Computed values

Formula  System  Functional  Remark  Result
O vacancy with 2 N in place of 2 O beside it near the interface of orthorhombic HfO2(100) on amorphous SiO2  0.7 Å into the orthorhombic HfO2 from interface 1  TASK  one site in one model; involves a charge at which two N have bonded as N2 or its anion; the defect moves or rebonds away from this site; includes a wider rearrangement of the stack; the same calculation in HSE06 missed its lab check  transition level above valence band of orthorhombic HfO2 (+4/+3) 1.82 eV; transition level above valence band of orthorhombic HfO2 (+3/0) 2.98 eV
V_O near the orthorhombic HfO₂(100)/amorphous Al₂O₃ interface  5.9 Å into the orthorhombic HfO2 from interface 1, at a site bonded to 3 Hf  HISS  one site in one model; a metastable level in HSE06; the same calculation in HSE06 missed its lab check  transition level above valence band of orthorhombic HfO2 (+1/0) 4.82 eV; transition level above valence band of orthorhombic HfO2 (0/-1) 6.07 eV; transition level above valence band of orthorhombic HfO2 (-1/-2) 5.92 eV